Computed values

compound	space group	case	functional	remark	substitution energy E_sub [eV]
TiSn2Se6	P-3m1	gallium incorporated on the tin sublattice, 1 of 8 replaced	PBE+D3(BJ)	-	0.24
ordered WGe0.75Si1.25	Cm	zirconium incorporated on the tungsten sublattice (site 2 of 4), 1 of 12 replaced	PET-OMAD-S (machine-learned potential)	-	-0.56
LaYAl2O6	R32	scandium incorporated on the yttrium sublattice, 1 of 4 replaced	LDA	doubtful: it includes the strain energy of another functional's geometry	1.19
InB2PAs2	P3m1	Zn substituting for B (next to 4 As), 1 in 8	GGA-PBEsol	-	-0.38
HfSnS4	P-3m1	bismuth incorporated on the tin sublattice, 1 of 4 replaced	PET-OMat-S+D3(BJ) (machine-learned potential)	-	1.36
TaMoN2	P-3m1	vanadium incorporated on the molybdenum sublattice (site 1 of 2), 1 of 8 replaced	PET-OMat-S (machine-learned potential)	-	-1.04
ordered W0.5Mo0.5Se2	P-6m2	vanadium incorporated on the molybdenum sublattice, (0001)-oriented, in-plane biaxial strain of +2.4%, 1 of 4 sites doped	PET-OMat-S+D3(BJ) (machine-learned potential)	-	-0.18
ordered ZnSn0.5Si0.5O3	R3	indium incorporated on the zinc sublattice (3-fold site), 1 of 8 replaced	r²SCAN	-	1.84